| compound | space group | method | DOS(E_F) [per eV per atom] |
|---|---|---|---|
| Na3Np2VSe6 | C2/m | r2SCAN | 0.18 |